| formula | space group | functional | bulk modulus K under hydrostatic loading [GPa] |
|---|---|---|---|
| π-SnSe | - | r²SCAN, under hydrostatic pressure | 19 |
| CaMgMn₂O₄ | Pmn2₁ | r²SCAN, under hydrostatic pressure | 110 |